DFT (r2SCAN) predicts that a neutral vacancy on the C sublattice (next to 2 Ta, 2 Ti and 2 W) in Ta₂WTiC₄ [Cmmm] (32 atoms per supercell, pure elements as reference) has a ΔEf of 0.12 eV. DFT (r2SCAN) predicts that a neutral N vacancy (next to 4 Hf and 2 Ti) in HfZrTi2N4 [P4/mmm] (32-atom cell, from the pure elements) (remark: doubtful) has a ΔEf of 3.74 eV. PET-OMat-S (machine-learned potential) gives neutral In on the Al site (next to 4 As) in In₂Al₃PAs₄ [I-4m2] (30 atoms per supercell, pure elements as reference) a ΔEf of 0.56 eV. r2SCAN+D3(BJ)-ATM predicts that a neutral vacancy on the Zn sublattice in BaSr₂Zn [C2/m] (32 atoms per supercell, pure elements as reference) has a ΔEf of 0.71 eV. HSE06+D3(BJ) predicts that a neutral vacancy on the Hf sublattice in HfTiSe₃Te [Pm] (24 atoms per supercell, pure elements as reference) (remark: doubtful: it includes the strain energy of another functional's geometry) has a ΔEf of 6.82 eV. MACE-MPA-0+D3(BJ) (machine-learned potential) predicts that a neutral As vacancy (next to 3 Al and 1 In) in InAl5As6 [C2] (48-atom cell, from the pure elements) has a ΔEf of 2.73 eV. DFT (r2SCAN) predicts that a neutral Te-on-Co antisite in Sc5Co2Te [Fmmm] (32-atom cell, from the pure elements) has a ΔEf of -1.48 eV. HSE06+D3(BJ) gives neutral Te on the Se site (site 4 of 4) in Pt₃TeSSe₄ [P3m1] (36 atoms per supercell, pure elements as reference) (remark: doubtful: it includes the strain energy of another functional's geometry) a ΔEf of -0.15 eV.